Calculated properties

When BN in P63mc (wurtzite structure, in tension along [0001], other stresses relaxed) is calculated with r²SCAN, the separation of the boron–nitrogen neighbours most extended by the load at 0% applied tensile strain is 1.577 Å, the separation of the boron–nitrogen neighbours most extended by the load at 1% applied tensile strain is 1.594 Å, the separation of the boron–nitrogen neighbours most extended by the load at 2.5% applied tensile strain is 1.621 Å, the separation of the boron–nitrogen neighbours most extended by the load at 5% applied tensile strain is 1.673 Å, the separation of the boron–nitrogen neighbours most extended by the load at 7.5% applied tensile strain is 1.736 Å and the separation of the boron–nitrogen neighbours most extended by the load at 8.8% applied tensile strain is 1.779 Å.